Computed values

- L1₁-ordered CuPt, under biaxial strain of -0.5% in the (0001) plane: DFT (LDA) (remark: doubtful) D(E) averaged from about 0.2 eV below to about 0.2 eV above E$_F$ 0.398 states/eV per atom
- FeCrBP (Pmn2$_1$, no. 31): DFT-PBE D(E) averaged from about 0.2 eV below to about 0.2 eV above E$_F$ 0.606 states/eV per atom, near-E$_F$ spin polarization -35.94 %, maximum local spin moment 1.185 μ_B
- KBiO$_3$ (potassium bismuthate) (Pm-3m, no. 221), lattice parameters set to KNbO$_3$ values: DFT-PBE (remark: doubtful) D(E) averaged from about 0.2 eV below to about 0.2 eV above E$_F$ 0.187 states/eV per atom
- NiPtRu$_2$ (Pmmm, no. 47): DFT-PBEsol D(E) averaged from about 0.2 eV below to about 0.2 eV above E$_F$ 1.431 states/eV per atom, ⟨v$_F$⟩ 2.985 10⁵ m/s
- ordered Ga$_{0.5}$Al$_{0.5}$ (R-3m, no. 166), under biaxial strain of -2% in the (0001) plane: rSCAN D(E) averaged from about 0.2 eV below to about 0.2 eV above E$_F$ 0.374 states/eV per atom
- Au$_2$In$_2$O$_3$Te$_3$ (C2, no. 5): DFT-r2SCAN D(E) averaged from about 0.2 eV below to about 0.2 eV above E$_F$ 0.156 states/eV per atom
- Al$_4$CuCo (P4/mmm, no. 123): DFT-PBEsol D(E) averaged from about 0.2 eV below to about 0.2 eV above E$_F$ 0.503 states/eV per atom
- SnCo$_3$Mo$_3$GeSi$_2$ (Pm, no. 6): DFT-r2SCAN D(E) averaged from about 0.2 eV below to about 0.2 eV above E$_F$ 0.768 states/eV per atom